DFT results

r2SCAN, from the elastic constants run on Ca2BiScO6 (space group P21/c) finished: vL (polycrystal) = 6.75 km s⁻¹, shear-wave speed in the polycrystal = 3.80 km s⁻¹, elastic Debye temperature = 537 K
r2SCANh run on chalcopyrite magnesium germanium arsenide finished: calculated energy band gap = 1.72 eV
r2SCAN+rVV10 run on C8F4N2 (space group No. 19), (120) surface plane finished: surface energy = 0.16 J/m2
r2SCAN+rVV10 run on magnesium cadmium zinc sulfide Mg2CdZnS4 (space group No. 121) finished: bulk modulus K = 66 GPa
BSE on r2SCAN run on mercury beryllium sulfide Hg3BeS4 (space group No. 121) finished: X-ray linear dichroism (XLD) at the beryllium K edge = 2.25 Mb, BSE core-exciton binding energy of the first Be K-edge peak = -1.3 eV
r²SCAN run on europium lutetium oxide EuLu2O4 (space group No. 62) (remark: without LO-TO splitting) finished: top zone-centre optical mode = 608 cm-1
r²SCAN run on cobalt aluminum silicide Co3Al2Si (space group No. 123) finished: bulk modulus K = 206 GPa
r²SCAN run on GeNb3S6 (space group No. 193) finished: magnetic moment = 0.00 μB/atom